First-principles data

We ran r²SCAN+U and r²SCAN on CoAsO₄ in I4₁md, #109 and found that its centre wavenumber of the strongest Raman band is 845 cm⁻¹, its percentage share of the strongest Raman line in the spectrum's area is 36, its Raman efficiency of the strongest peak is 590 ×10⁻⁹ per cm per sr, its total Raman scattering efficiency S is 1600 ×10⁻⁹ per cm per sr and its average electronic contribution to the dielectric constant is 5.85. When Zr5Ge3 in P63/mcm (at 600 K) is calculated with r2SCAN (remark: metallic, and in good metals electrons carry most of the heat; by r2SCAN, their part is 17 W/(m K) at 300 K; the lattice part leaves out scattering by electrons, so may be too high), the lattice thermal conductivity (kL) is 6.0 W m⁻¹ K⁻¹, the isotopically pure lattice thermal conductivity is 6.4 W m⁻¹ K⁻¹, the lattice thermal conductivity at a grain size of 100 nm is 4.5 W m⁻¹ K⁻¹, the phononic thermal diffusivity is 2.9 mm²/s, the isochoric heat capacity per unit volume is 2.05 MJ/(m³ K) and the heat-capacity-weighted phonon–phonon linewidth in per cent of frequency is 0.70.